Simulation summary

A neutral Y vacancy in Sr6YAl(BO3)6 (space group R-3) (Y-rich) was studied in r2SCAN, where its formation energy of the unrelaxed defect equals 15.59 eV and its total moment difference (final − initial) equals 1 μ_B.

Within r²SCAN+rVV10, a chemically disordered alloy of CdMgTe (74.3% Cd) (space group F4̄3m, no. 216) is found to have a formation enthalpy of -0.6 eV atom⁻¹.